When SnZr4S10 (C2/m, No. 12) is calculated with rev-vdW-DF2, the formation energy is -1.45 eV per atom.
When SnMn3 (Pm-3n, No. 223) is calculated with DFT (LDA) (remark: not the ground state; doubtful: it includes the strain energy of another functional's geometry), the formation energy is 0.52 eV per atom.
When Zn2GePbAs4 (I-42m, No. 121) is calculated with MACE-MPA-0 (machine-learned potential), the formation energy is -0.08 eV per atom.
We ran DFT-PBEsol on InAg6Mg5 (Immm, No. 71) and found that its formation energy is -0.23 eV per atom.